Task: estimate the DFT-r2SCAN result for monoclinic Ga4Al2AsSb5 (C2) (remark: doubtful).
Answer: electron effective mass m* 0.06 m_e

Q: What does DFT-r2SCAN give for orthorhombic PbZn2CdSSe3 (Pmm2)?
A: The electron effective mass m* is 0.52 m_e.

Q: What does optB88-vdW give for monoclinic InGa2TeSSe (Cm)?
A: The electron effective mass m* is 0.24 m_e.

Task: estimate the DFT-PBEsol result for tetragonal Li4La3SbO8 (I4mm).
Answer: electron effective mass m* 0.65 m_e

Q: What does vdW-DF3-opt2 give for trigonal BaMg2PNO8 (P3)?
A: The electron effective mass m* is 0.53 m_e.

Q: What does DFT (LDA) give for orthorhombic SrAg2TeS (Cmcm)?
A: The electron effective mass m* is 0.10 m_e.

Q: What does mBJ give for tetragonal Fr2NiH4 (I4/mmm)?
A: The electron effective mass m* is 0.70 m_e.

Task: estimate the GLLB-SC result for an atomically thin sheet of InSiS3 (remark: doubtful).
Answer: electron effective mass m* 0.30 m_e

Task: estimate the N12-SX result for monoclinic TeO3 (C2/m).
Answer: electron effective mass m* 0.49 m_e

Q: What does GAM give for rhombohedral MgCd2ZnS4 (R3m)?
A: The electron effective mass m* is 0.21 m_e.

Q: What does DFT-r2SCAN give for InGaAl4Sb6 (Cm)?
A: The electron effective mass m* is 0.09 m_e.

Q: What does DFT-PBEsol give for triclinic Sb3AsN4O4 (P1)?
A: The electron effective mass m* is 0.48 m_e.

Q: What does r²SCAN+rVV10 give for rhombohedral YAgOSe (R-3m)?
A: The electron effective mass m* is 0.35 m_e.

Task: estimate the DFT-PBEsol result for orthorhombic ordered Si0.25Ge0.75C (Amm2).
Answer: electron effective mass m* 0.34 m_e

Task: estimate the DFT (LDA) result for a sheet of HfSn2S4Se2 (C2/m) (1 layer) (remark: doubtful: the gap is so narrow that the bands may be inverted).
Answer: electron effective mass m* 0.55 m_e

Task: estimate the r²SCAN+D3(BJ) result for Al2Si2P3Br3 (P31m) (remark: doubtful).
Answer: electron effective mass m* 1.14 m_e

Task: estimate the rVV10 result for triclinic CuAsO2 (P-1).
Answer: electron effective mass m* 0.88 m_e

Task: estimate the HISS result for tetragonal KGaPo2 (I4/mcm).
Answer: electron effective mass m* 0.24 m_e

Task: estimate the rev-vdW-DF2 result for an atomically thin sheet of tetragonal Bi2O2ClBr (P4mm) (1-layer-thick film).
Answer: electron effective mass m* 0.26 m_e

Q: What does rVV10 give for monoclinic Sn2HfF8 (C2/m) (remark: doubtful)?
A: The electron effective mass m* is 1.05 m_e.

Task: estimate the rVV10 result for a sheet of In6TeS2Se3 (Cm) (2 layers).
Answer: electron effective mass m* 0.16 m_e

Task: estimate the rSCAN result for LiAgGa2S4 (I-4).
Answer: electron effective mass m* 0.25 m_e

Task: estimate the rev-vdW-DF2 result for orthorhombic Sn2SeSC2N2F2 (Pmn21).
Answer: electron effective mass m* 1.12 m_e

Task: estimate the DFT-r2SCAN result for monoclinic Ag2HgSiOTe2Se (Cm).
Answer: electron effective mass m* 0.15 m_e